HfTiSbP (#186) | r²SCAN | states at the Fermi level per eV per atom of its element (Hf 5d) 0.34 | states at the Fermi level per eV per atom of its element (Ti 3d) 0.58 | states at the Fermi level per eV per atom of its element (Sb 5s) 0.007 | states at the Fermi level per eV per atom of its element (Sb 5p) 0.043 | states at the Fermi level per eV per atom of its element (P 3p) 0.023
Sc2Fe3Al (R-3m) | r²SCAN | states at the Fermi level per eV per atom of its element (Sc 3d) 0.50 | states at the Fermi level per eV per atom of its element (Fe 3d) 0.56 | states at the Fermi level per eV per atom of its element (Al 3p) 0.25
Zr3C2 (P-3m1) | r²SCAN | states at the Fermi level per eV per atom of its element (Zr 4d) 0.55 | states at the Fermi level per eV per atom of its element (C 2p) 0.061
CrRh5Zn2 (#139) | r²SCAN | states at the Fermi level per eV per atom of its element (Cr 3d) 0.97 | states at the Fermi level per eV per atom of its element (Rh 4d) 0.70 | states at the Fermi level per eV per atom of its element (Zn 3d) 0.016
Sc4NIBr4 (#12) | r²SCAN+rVV10 | states at the Fermi level per eV per atom of its element (Sc 3d) 0.23 | states at the Fermi level per eV per atom of its element (N 2p) 0.008 | states at the Fermi level per eV per atom of its element (I 5p) 0.013 | states at the Fermi level per eV per atom of its element (Br 4p) 0.007
Tl2MnNpTe4 (#10) | r²SCAN+rVV10 | states at the Fermi level per eV per atom of its element (Tl 6s) 0.017 | states at the Fermi level per eV per atom of its element (Tl 6p) 0.015 | states at the Fermi level per eV per atom of its element (Mn 3d) 0.044 | states at the Fermi level per eV per atom of its element (Np 6d) 0.034 | states at the Fermi level per eV per atom of its element (Np 5f) 0.65 | states at the Fermi level per eV per atom of its element (Te 5s) 0.002
Hf3Pd4Sb4 (Pm) | r²SCAN | states at the Fermi level per eV per atom of its element (Hf 5d) 0.25 | states at the Fermi level per eV per atom of its element (Pd 4d) 0.071 | states at the Fermi level per eV per atom of its element (Sb 5s) 0.008 | states at the Fermi level per eV per atom of its element (Sb 5p) 0.084
Ca2Mg4Zn (#166) | r²SCAN | states at the Fermi level per eV per atom of its element (Ca 3d) 0.65 | states at the Fermi level per eV per atom of its element (Zn 3d) 0.006
Sr2Ag4SnBi3 (P-4m2) | r²SCAN+rVV10 | states at the Fermi level per eV per atom of its element (Sr 4d) 0.21 | states at the Fermi level per eV per atom of its element (Ag 4d) 0.071 | states at the Fermi level per eV per atom of its element (Sn 5s) 0.080 | states at the Fermi level per eV per atom of its element (Sn 5p) 0.43 | states at the Fermi level per eV per atom of its element (Bi 6s) 0.017 | states at the Fermi level per eV per atom of its element (Bi 6p) 0.46
Pd5In6 (Immm) | r²SCAN | states at the Fermi level per eV per atom of its element (Pd 4d) 0.18 | states at the Fermi level per eV per atom of its element (In 5s) 0.066 | states at the Fermi level per eV per atom of its element (In 5p) 0.28
Ag2AuSn2 (#2) | r²SCAN | states at the Fermi level per eV per atom of its element (Ag 4d) 0.054 | states at the Fermi level per eV per atom of its element (Au 5d) 0.068 | states at the Fermi level per eV per atom of its element (Sn 5s) 0.069 | states at the Fermi level per eV per atom of its element (Sn 5p) 0.47
La5PtAg2 (#55) | r²SCAN | states at the Fermi level per eV per atom of its element (La 5d) 1.28 | states at the Fermi level per eV per atom of its element (La 4f) 0.14 | states at the Fermi level per eV per atom of its element (Pt 5d) 0.18 | states at the Fermi level per eV per atom of its element (Ag 4d) 0.067
Ba2SrPd9 (#166) | r²SCAN | states at the Fermi level per eV per atom of its element (Ba 5d) 0.13 | states at the Fermi level per eV per atom of its element (Sr 4d) 0.15 | states at the Fermi level per eV per atom of its element (Pd 4d) 0.93
Sr6ScRu2O12 (C2/m) | r²SCAN | states at the Fermi level per eV per atom of its element (Sr 4d) 0.046 | states at the Fermi level per eV per atom of its element (Sc 3d) 0.028 | states at the Fermi level per eV per atom of its element (Ru 4d) 1.62 | states at the Fermi level per eV per atom of its element (O 2p) 0.13
Fe2Rh5Pd (#139) | r²SCAN | states at the Fermi level per eV per atom of its element (Fe 3d) 0.35 | states at the Fermi level per eV per atom of its element (Rh 4d) 0.82 | states at the Fermi level per eV per atom of its element (Pd 4d) 0.37
VMo2Ir3 (#47) | r²SCAN | states at the Fermi level per eV per atom of its element (V 3d) 1.16 | states at the Fermi level per eV per atom of its element (Mo 4d) 0.65 | states at the Fermi level per eV per atom of its element (Ir 5d) 0.43